Formula, System, Theory, Remark, "log10 θ_mol,eq (fractional, non-reactive) at 400 °C"
amorphous SiO2 with 4.1 OH per nm², "MoO2Cl2 adsorbed on a full inhibitor layer of CF3COOH (bound by CF3COOH + OH* → C2O2F3* + H2O; 3.4 per nm²), less one molecule per cell,, 1.45 nm² cell, gas at 10 Pa", transition-state theory on HSE06-D3(BJ)//r2SCAN+rVV10, not checked against measurements; one patch of a glass that a learned potential made; the slab has a lower form; with estimated vibrations, -7.6